{"compound": "α-AlF3(01-12) with one extra AlF3 formula unit", "system": "reaction Al* + F* + Zn(C2H5)2(g) → Al(C2H5)* + ZnF(C2H5)(g) at the added Al atom (originally bonded to 5 F), 1.92 nm² cell", "method": "HSE06-D3(BJ)//r2SCAN+rVV10", "remark": "not checked against measurements", "ΔE of ligand uptake [eV]": 0.57}